{"formula": "Br5GeMnRb", "sg": "C2/c, No. 15", "xc": "r2SCAN+U+rVV10", "effective hole mass along the crystallographic c axis [m_e]": 0.29, "effective mass of holes in the b direction [m_e]": 4.5, "effective mass of holes normal to the (100) plane [m_e]": 8.8}
{"formula": "thallium copper zirconium chloride TlCu2ZrCl8", "sg": "P-1, No. 2", "xc": "r2SCAN+rVV10", "effective mass of holes in the a direction [m_e]": 2.5, "hole effective mass at 9° from the c axis [m_e]": 24}